First-principles data

Calculations on the gas-phase reaction ZrCpCl3 → ZrCl3 + Cp with PBE0-D3(BJ) yield a shortest Zr-C distance to the leaving ligand in the reactant of 2.486 angstrom, a d$_{max}$(Zr-C) to the leaving ligand in the reactant of 2.494 angstrom, a total Wiberg-Mayer bond order to the leaving ligand of 1.30, a QTAIM charge of the leaving ligand in the reactant of -0.38 e and an electronic dissociation energy to unrelaxed fragments of 477 kJ mol⁻¹.
Calculations on the gas-phase reaction Zr(OMe)4(C2H4) → Zr(OMe)4 + C2H4 with PBE0-D3(BJ) (remark: a ligand is only loosely held) yield a shortest Zr-C distance to the leaving ligand in the reactant of 3.539 angstrom, a d$_{max}$(Zr-C) to the leaving ligand in the reactant of 3.547 angstrom, a total Wiberg-Mayer bond order to the leaving ligand of 0.05, a QTAIM charge of the leaving ligand in the reactant of 0.01 e and an electronic dissociation energy to unrelaxed fragments of 19 kJ mol⁻¹.